Simulation summary

the gas-phase reaction In(dmp) → In + dmp, dmp: 3-dimethylaminopropyl; a collision-limit estimate on ωB97M-V//PBE0-D3(BJ) (remark: not checked against measurements; spin-orbit coupling is treated only roughly); common logarithm of an upper bound on the high-pressure-limit rate constant in s⁻¹ at 200 °C -9.3; common logarithm of an upper bound on the high-pressure-limit rate constant in s⁻¹ at 300 °C -4.6; common logarithm of an upper bound on the high-pressure-limit rate constant in s⁻¹ at 400 °C -1.4
α-cristobalite SiO2(101) with 4.9 single silanols per nm², O atom (in C2H6AlO3; bonded to 2 O) of the adsorbed product of the step O-AlMe2* + O3 → O-AlMe(CH2-OOOH)* (earlier: AlMe3 monomer binds at O-H and loses Me as CH4), coverage 0.61 per nm²; PBEsol ΔSCF on r²SCAN+rVV10 geometries (remark: its lab check passed, but had no case like this; the product may have lower forms; less sure, as electrons probably drifted into a level that the hole pulls down); O 1s XPS binding energy referred to the vacuum level of the surface before adsorption and calibrated to a single measured peak 540.42 eV; O 1s binding energy shift relative to the substrate peak 2.48 eV
TaN (Fm-3m), randomly placed Si atoms on Ta sites, 5.8 per 100 lattice sites, or 12% of the Ta sites; r²SCAN on PBEsol geometries (remark: the perfect host distorts too; many defects may have changed form on relaxing); approximate relative contribution of tantalum to the PDOS at E$_{F}$ 86 %; approximate relative contribution of nitrogen to the PDOS at E$_{F}$ 13 %; approximate relative contribution of silicon to the PDOS at E$_{F}$ 1 %
an adlayer of acac on Mo(110), 1.75 nm² cell, acac: acetylacetonate; RPBE//rev-vdW-DF2 (remark: not checked against measurements; a forced packing, past saturation); adsorbate formation energy, averaged over all adsorbates at 3.4/nm², with respect to CH$_{4}$(g), H$_{2}$O(g) and H$_{2}$(g) 5.89 eV; adsorbate formation energy, averaged over all adsorbates at 4.0/nm², with respect to CH$_{4}$(g), H$_{2}$O(g) and H$_{2}$(g) 6.54 eV; adsorbate formation energy, averaged over all adsorbates at 4.6/nm², with respect to CH$_{4}$(g), H$_{2}$O(g) and H$_{2}$(g) 6.94 eV
adatom of Au on free-standing puckered monolayer SnSe; HSE06 (remark: such sites, shapes and spins missed their lab check); total spin magnetization for charge state -2 1 μB; nearest-neighbour Au–Sn distance in charge state -2 2.64 Å; Au height above the top atomic layer in charge state -2 1.22 Å; Bader (QTAIM) charge of the Au atom, q = -2 -0.54 e
clean tungsten (110) surface, trimethylaluminium adsorbed on a full inhibitor layer of bis(dimethylamino)dimethylsilane (bound by SiMe2(NMe2)2 → SiC4H12N* + C2H6N*; 1.3 per nm²), 1.48 nm² supercell; transition-state theory on r²SCAN+rVV10 (remark: not checked against measurements; with estimated vibrations); Arrhenius activation energy of molecular desorption at 250 °C 0.45 eV; base-10 logarithm of the Arrhenius A factor for non-dissociative desorption in s⁻¹ at 250 °C 15.9; lg(k$_{des}$/s⁻¹), molecular desorption, T = 150 °C 10.5; lg(k$_{des}$/s⁻¹), molecular desorption, T = 250 °C 11.6; lg(k$_{des}$/s⁻¹), molecular desorption, T = 350 °C 12.3
tungsten mononitride (Pm-3m, No. 221), V_N–H complex, H in 4-fold W coordination; r²SCAN; minimum H-W distance 2.17 Å; d(H–V_N) with the vacancy at the nearest ideal N site 0.00 Å
third intermediate in the aqueous cleavage of the Si-Si bond of SiH2(OH)-SiF3 (a cluster model of silicon) by F⁻, 3 further explicit waters, etchant at 1 mol/L, associative path; at this point: with the bond broken and a new group on the center; B3LYP-D4/C-PCM; d(Si–Si) for the bond to the leaving group 5.055 Å; internuclear separation R(Si–F) of the new bond 1.681 Å; angle θ between the newly formed bond and the bond to the leaving group (LG) 140 °